Computed values

According to r²SCAN+rVV10, Ba₃P₂Se₈ (P3̄m1) has a bulk over shear modulus of 1.97, a longitudinal sound speed of 3.49 km/s, a transverse sound speed of 1.92 km/s, a mean sound speed of 2.14 km/s, a Debye temperature of 207 K and a minimum lattice thermal conductivity of 0.43 W/(m K).

At the r²SCAN + spin-orbit coupling level, Cd4Be3Si3O12S (P-43n) shows a r2SCAN gap with the coupling of 3.57 eV.

At the DFT (r2SCAN) level, CuMn₃Ti₄ (P4/mmm) shows a density of 6.32 g/cm³.

At the GW (G₀W₀@r²SCAN) level, CaCo₂F₈Mg (Cmmm) shows a theoretical least direct gap of 6.63 eV, a theoretical band gap with spin-orbit coupling of 6.62 eV, a quasiparticle weight at valence top of 0.76 and a quasiparticle weight at conduction bottom of 0.76.

At the DFT (r2SCAN) level, Nb₂₁S₈ (I4/m) shows an elastic constant (C16) of -3.3 GPa.

At the r²SCAN+U level, CrO₃Si (C2/c) shows a Neel temperature of 42 K, a mean field temperature of 154 K, a Curie Weiss temperature of -157 K, a magnon bandwidth of 23 meV, a fastest magnon speed of 7.3 km/s and a slowest magnon speed of 1.2 km/s.

At the DFT (r2SCAN) level, CaNb₂O₁₁P₂ (C2/c) shows an electron mass (at 2° from c) of 0.67 m_e, an electron mass (at 2° from the normal to the bc plane) of 30 m_e and an electron mass (along b) of 31 m_e.

According to DFT (r2SCAN), NbTi₂Zn₆ (P6/mmm) has a bulk modulus of 125 GPa.

According to DFT (r2SCAN), B₃NbV (Cmcm) has an absorption of a small sphere in water (400 to 700 nm) of 15 μm²/μm³ and an absorption of a small sphere in water (700 to 1350 nm) of 4.6 μm²/μm³.

According to r²SCAN+rVV10, Br₈LiPu₂Rb (P2/m) has a hole mass (along b) of 31 m_e.

At the DFT (r2SCAN) level, HfVMn (Amm2) shows a volume of 15.8 Å³ per atom.

At the DFT (r2SCAN) level, K3ZnF6 (P21/c) shows a volume of 16.3 Å³ per atom.

At the DFT (r2SCAN) level, Au₃PtZn₈ (Fmmm) shows an energy of formation of -0.23 eV per atom.

According to r²SCAN+rVV10, Cs₃La₂NpS₆ (C2/m) has a net moment of 0.00 μB per atom.

According to r²SCAN+rVV10, K3Ac2NpSe6 (C2/m) has a distance to the next valence band of its spin of 0.00 eV.

According to DFT (r2SCAN), AlCaSiZn₂ (Imm2) has a resistivity times mean free path along worst axis of 50.5 ×10⁻¹⁶ Ω m².